interstitial O at the coincidence interface of C54 TiSi2(001) with two sheets of graphene, one solute per 0.59 nm², 1:4 surface-cell ratio, relative rotation 0.1°, graphene under -2.8% and -3.4% strain, lattice constants a < b < c / r2SCAN+rVV10 (remark: not checked against measurements; an idealized interface, with no sites tried inside the graphene; on the faces it's nearly two separate defects; the fracture surfaces are metastable) / E_seg,FS (interstitial site in bulk TiSi2, solute on the TiSi2 fracture surface, negative if favourable): -3.43 eV